Computed values

Compound & Case & Theory & Remark & BE of occupied level 2 (levels counted from the highest, degeneracies grouped) [eV] & BE of occupied level 3 (levels counted from the highest, degeneracies grouped) [eV] & BE of occupied level 4 (levels counted from the highest, degeneracies grouped) [eV] & BE of occupied level 5 (levels counted from the highest, degeneracies grouped) [eV] & BE of occupied level 6 (levels counted from the highest, degeneracies grouped) [eV] & BE of occupied level 7 (levels counted from the highest, degeneracies grouped) [eV] \\
\hline
gaseous SnH3(NEt2) & name: (diethylamido)trihydridotin & G0W0@ωB97X-D3(BJ)//ωB97X-D3(BJ) & not checked against measurements & 11.1 & 11.7 & 11.8 & 12.1 & 12.6 & 13.1 \\
gaseous InF3(NCMe) & name: (acetonitrile)trifluoroindium & G0W0@ωB97X-D3(BJ)//ωB97X-D3(BJ) & not checked against measurements & 13.2 & 13.9 & 14.8 & 14.8 & 17.4 & 17.8 \\
gaseous InCl2(iPr-amd) & name: dichloro(N,N'-diisopropylacetamidinato)indium & G0W0@ωB97X-D3(BJ)//ωB97X-D3(BJ) & not checked against measurements & 10.6 & 10.9 & 11.5 & 12.2 & 12.6 & 12.9 \\
gaseous AlCl2(NCO) & name: dichloro(isocyanato)aluminium & G0W0@ωB97X-D3(BJ)//ωB97X-D3(BJ) & not checked against measurements & 12.5 & 12.6 & 13.1 & 14.1 & 15.1 & 16.3 \\
gaseous MgH(tBu) & name: (tert-butyl)hydridomagnesium & G0W0@ωB97X-D3(BJ)//ωB97X-D3(BJ) & not checked against measurements & 10.6 & 11.4 & 13.0 & 13.4 & 14.8 & 15.2 \\
gaseous AlH3(NCMe) & name: (acetonitrile)trihydridoaluminium & G0W0@ωB97X-D3(BJ)//ωB97X-D3(BJ) & not checked against measurements & 12.5 & 14.3 & 17.2 & 17.5 & 19.0 & 26.4 \\
gaseous Zn(GeH3)Cl & name: chloro(germyl)zinc & G0W0@ωB97X-D3(BJ)//ωB97X-D3(BJ) & not checked against measurements & 11.4 & 12.5 & 13.0 & 17.6 & 18.0 & 18.7 \\
gaseous AlH3(PMe3) & name: trihydrido(trimethylphosphine)aluminium & G0W0@ωB97X-D3(BJ)//ωB97X-D3(BJ) & not checked against measurements & 10.0 & 12.8 & 13.6 & 14.6 & 15.0 & 15.7 \\
gaseous Al(O2CH)3 & name: tris(formato)aluminium & G0W0@ωB97X-D3(BJ)//ωB97X-D3(BJ) & not checked against measurements & 12.5 & 13.0 & 15.0 & 15.6 & 16.3 & 17.0 \\
gaseous ZnO & name: zinc monoxide & G0W0@ωB97X-D3(BJ)//ωB97X-D3(BJ) & not checked against measurements; spin-contaminated & 10.8 & 11.5 & 12.3 & 13.3 & 18.0 & 18.1 \\
gaseous InH2(NMe2) & name: (dimethylamido)dihydridoindium & G0W0@ωB97X-D3(BJ)//ωB97X-D3(BJ) & not checked against measurements & 10.7 & 10.8 & 12.9 & 13.6 & 13.7 & 14.9 \\
gaseous AlCl3(thf) & name: trichloro(tetrahydrofuran)aluminium & G0W0@ωB97X-D3(BJ)//ωB97X-D3(BJ) & not checked against measurements & 11.4 & 11.7 & 12.3 & 12.9 & 13.0 & 13.5 \\